## Si2Cl6* → SiCl2SiCl3* + Cl* on the Si-terminated TaSi2(10-12) surface
RPBE//rev-vdW-DF2 results
apparent activation energy relative to the gas-phase reactant: 1.15 eV

## tetragonal polymorph of Hf0.5Zr0.5O2 (P42/nmc) with silicon replacing 6.25% of the host cations, clamped to the polar phase's (001) plane at +2% biaxial strain, in its own lowest orientation, one quasi-random Hf15Zr15Si2O64 cell
DFT-r2SCAN results
remark: the same calculation in r2SCAN+rVV10 missed its lab check; the tetragonal cell is distorted, and is tetragonal only on average
ΔE relative to the m-phase film: 44.5 meV per formula unit

## Cu2O(100) with 5.6 bridging OH per nm² (a model of copper's native oxide), reaction [C6H6N]* + MoCl5 → Cl* + [C6H6N]MoCl4 at a full inhibitor layer of aniline (bound by aniline + OH* → C6H6N* + H2O; 4.2 per nm²), 1.43 nm² cell
HSE06-D3(BJ)//r2SCAN+rVV10 results
remark: not checked against measurements; a surface atom is drawn up, over an unknown barrier; from a constrained structure, not a true saddle; its electronic state is in doubt
TS energy relative to separated reactants: 1.45 eV

## krypton–barium neutral-atom pair in isolation, lowest electronic state found, spin-unrestricted
scalar-relativistic r2SCAN results
number of excess majority-spin electrons at a distance of 2.8 Å: 0.00
number of excess majority-spin electrons at a distance of 3 Å: 0.00
number of excess majority-spin electrons at a distance of 3.25 Å: 0.00
number of excess majority-spin electrons at a distance of 3.5 Å: 0.00
number of excess majority-spin electrons at a distance of 3.75 Å: 0.00
number of excess majority-spin electrons at a distance of 4 Å: 0.00

## amorphous In-Ga-Zn-O (In:Ga:Zn = 10:1:1), In atom (bonded to 5 O at 2.08 to 2.20 Å), defect-free, quenched sample 3
LAK on r2SCAN geometries results
remark: such values missed their lab check, which had only other elements; a learned potential made the glass
nuclear quadrupole interaction constant C_Q(¹¹⁵In): 288 MHz

## step in which adsorbed BH3 and adsorbed I react to give adsorbed BH2 and adsorbed HI on Mo(110)
optB88-vdW//rev-vdW-DF2 results
remark: not checked against measurements
ΔE of reaction with adsorbates at infinite separation: 2.27 eV

## Zr2Si (I4/mcm, no. 140), V_Zr-V_Si divacancy
DFT-r2SCAN results
remark: not checked against measurements; its lowest form is 2 × Si vacancy plus Si on Zr's site; uses lower magnetic states in which it wasn't relaxed
binding energy E_b (Si vacancy and Zr vacancy, isolated defects minus complex): 0.54 eV

## a-Si3N4 with 4.3 NH2/nm² and 4.3 NH/nm², reaction C11H19O2* + H2 → Hthd + H* at a full inhibitor layer of 2,2,6,6-tetramethyl-3,5-heptanedione (enol) (bound by Hthd + NH2* → C11H19O2* + NH3; 1.7 per nm²), 1.16 nm² cell, gas at 10 Pa
transition-state theory on optB88-vdW//r2SCAN+rVV10 results
remark: r2SCAN+rVV10 missed its lab check on layers' densities and losses; crowded by its periodic images; its edge-sharing tetrahedra may be unusually reactive; one patch of a glass that a learned potential made; the slab has a lower form
log10 of the backward rate constant (s⁻¹) at 250 °C: -2.2
log10 of the reaction probability at 250 °C: -22.6

## the Σ67 (337)[1-10] symmetric tilt grain boundary in fcc Ir
DFT-PBEsol results
remark: the same calculation in r2SCAN missed its lab check
grain boundary energy per unit area: 1.526 J/m2

## Re on Ta's site in amorphous TaN, mean over sites
DFT-r2SCAN results
remark: not checked against measurements; a learned potential made the glass; other atoms move most in some hops; the electronic state varies in some hops; sites were chosen for an easy hop of the host's atom
E_m (hop into adjacent Ta vacancy): 1.18 eV

## single Ta adatom on bare θ-TaN(0001), ending in Ta, unreacted with the surface
RPBE results
remark: the same calculation in r2SCAN+rVV10 missed its lab check
E_b = E_slab + E_atom − E_slab+atom: 6.18 eV

## CH3CH2CH2CH2* on Si-terminated t-WSi2(112)
RPBE//rev-vdW-DF2 results
remark: the same calculation in rev-vdW-DF2 missed its lab check
formation energy relative to CH4(g) and H2(g): 2.43 eV

## AlN(10-10) (clean surface), Si atom (bonded to 3 C and Cl) of intact adsorbed SiMe3Cl, coverage 1.08 per nm²
r2SCAN ΔSCF on r2SCAN+rVV10 geometries results
remark: not checked against measurements; at best metastable, as a reacted form is lower
ΔBE(Si 2p3/2) vs. Si bonded to 3 C and 1 Cl in Me3SiCl(g): -0.04 eV
initial-state part of the Si 2p3/2 shift (relative to Si bonded to 3 C and Cl in gaseous SiMe3Cl): 1.12 eV
final-state (screening) part of the Si 2p3/2 shift (relative to Si bonded to 3 C and Cl in gaseous SiMe3Cl): -1.16 eV

## single Rh adatom on Rh(111) with 25% of the surface-layer atoms replaced by Cr
DFT-PBEsol results
remark: the added element's arrangement is assumed
distance to the closest Rh atom at the transition state for the easiest surface hop: 2.39 Å
perpendicular height at the transition state for the most favourable hop, referenced to the clean surface's highest atom: 1.90 Å
Bader charge at the saddle point for the most favorable hop: -0.09 e
unsigned Hirshfeld spin moment of the adatom in the transition state for the easiest hop: 0.11 μ_B

## InGaZnO4 (amorphous, low density, 5.24 g/cm³), O atom (bonded to 1 In, 1 Ga and 1 Zn; to 1 In, 1 Ga and 2 Zn without the defect; 3.31 Å from the defect) at interstitial H (charge +1; as a hydroxyl; nearest metals In at 2.4 Å, In at 2.6 Å, Ga at 2.9 Å, Ga at 3.0 Å and Zn at 3.2 Å)
LAK on r2SCAN geometries results
remark: such values missed their lab check; a learned potential made the glass
¹⁷O quadrupole coupling C_Q (eQV_zz/h): 3.46 MHz

## α-cristobalite SiO2(101) slab terminated with F at an areal density of 4.9 nm⁻², etch step (*O)2SiF2 + CF4(g) → (*O)SiF3 + *OCF3 (CF4 breaking the Si-O back bond; once the site has reacted with 1 HF), 1.63 nm² cell
r2SCAN+rVV10 results
μ_⊥(products adsorbed) − μ_⊥(initial surface) per cell, positive toward the vacuum: -0.15 e Å